DFT results

Calculations on a (110) slab of chalcopyrite CuBSe2 (film thickness 7.4 Å) with HISS yield a calculated smallest direct gap of 2.722 eV.
Calculations on ScTaRuFe (space group F-43m) with r²SCAN (remark: doubtful) yield a density of states within about 0.4 eV of the Fermi energy of 0.305 states/eV per atom.
Calculations on Ge replacing Sn (Ge_Sn) in La3RhAl3Sn2 (space group P31m) (substituted fraction x = 1/6) with GGA-PBEsol yield a substitutional energy of -0.20 eV.
Calculations on a neutral Ge-site vacancy (V_Ge) (site 3 of 6) in Sn2Ge6SeTe7 (space group P1) (32-atom simulation cell, with respect to the elemental phases) with HSE (remark: doubtful: it includes the strain energy of another functional's geometry) yield a defect formation energy of 0.23 eV.
Calculations on neutral antisite Co on the Ni sublattice (Co_Ni) (next to 4 Co, 4 Ni and 4 Pt) in CoPt2Ni2 (space group I4mm) (25-atom simulation cell, with respect to the elemental phases) with GGA-PBEsol yield a defect formation energy of -0.08 eV.
With DSH, we obtain for Ba replacing Sr (Ba_Sr) in double perovskite strontium aluminum niobate (substituted fraction x = 1/8) a calculated width of the largest electronic gap close to E_F of 5.796 eV and a calculated occupied-unoccupied gap of 5.796 eV.
With r2SCAN+D3(BJ)-ATM, we obtain for a (100) slab of yttrium fluoroselenide (space group P4/nmm) (film thickness 11.5 Å) a surface energy per unit area of 0.99 J m⁻².
Calculations on D019 Ti3In (space group P63/mmc) with HSE12s yield a density of states within about 0.4 eV of the Fermi energy of 0.754 states/eV per atom.
With r2SCAN+rVV10, we obtain for Bi replacing Ca (Bi_Ca) in CaMgAsO4F (space group C2/c) (substituted fraction x = 1/4) (remark: doubtful: it includes the strain energy of another functional's geometry) a substitutional energy of 6.84 eV.
With optB88-vdW, we obtain for a (11-20) slab of Hf4InGaN2 (space group P-6m2) (film thickness 4.8 Å) a density of states within about 0.2 eV of the Fermi energy of 0.594 states/eV per atom.
Calculations on a neutral Mo-site vacancy (V_Mo) in CsFeMo2O8 (space group P-3) (36-atom supercell) with GGA-PBEsol (remark: not the ground state) yield a cell spin magnetic moment of 15 μB and a maximum atom-resolved spin moment of 3.808 μB.
With optPBE-vdW, we obtain for Ge replacing Si (Ge_Si) in Mg3Si2 (space group P4/mbm) (substituted fraction x = 1/16) a density of states within about 0.4 eV of the Fermi energy of 0.291 states/eV per atom.